[r2SCAN+D3(BJ)] Ga8S3Se5 in P3m1, neutral Ga vacancy (site 1 of 8), supercell of 48 atoms: average outward relaxation of the first-neighbor shell around the defect = 0.015 Å, maximum displacement of a host atom from its unrelaxed position = 0.555 Å
[PBE] CuNi in P-6m2, Pt substituting for Ni, 1/18 substitution: a = 2.520 Å, cell length c = 4.188 Å, mean dopant-site bond length (CN = 12) = 2.577 Å, lattice volume change on a per-atom basis = 1.402 %
[PBEsol] Ag2Al5Ni in Pmm2: cell volume per atom = 15 Å3/atom
[PBEsol] BaSrTi2O6 in R3m: cell volume per atom = 12 Å3/atom